Calculated properties

Q: What does MACE-MPA-0 (machine-learned potential) give for S substituting for Br (3-fold site) in Cs3Li2Br5 (space group Cm) (1 in 15)?
A: The substitution energy is 2.2 eV.